Calculated properties

r2SCAN run on BN (P63mc), inversion domain boundary of the type IDB* on (11-20), repeated every 30 Å (remark: not checked against measurements; a shift away from the gap comes only from the repetition) finished: calculated bandgap narrowing = 0.036 eV, valence band edge shift with respect to the perfect crystal = -0.004 eV, conduction-band-edge shift with respect to the defect-free crystal, ΔE_CBM = -0.040 eV